DFT results

compound; case; method; remark; work function shift ΔΦ on coating [eV]
bare Ir(111); ordered monolayer of the carboxylic acid C13H26O2 (R-COOH → RCOO* + ½ H2, R = dodecyl), 5.24 molecules per nm², 1 per cell; r²SCAN+rVV10 on rev-vdW-DF2 geometries; "this kind of calculation missed its lab check; such changes were mostly too negative"; -2.37
pristine TiN(100); ordered monolayer of the alcohol C4H10O (R-OH → RO* + ½ H2, R = butyl), coverage 3.74 molecules nm⁻², 1 per surface cell; BEEF-vdW on rev-vdW-DF2 geometries; "this kind of calculation missed its lab check; such changes were mostly too negative"; 0.14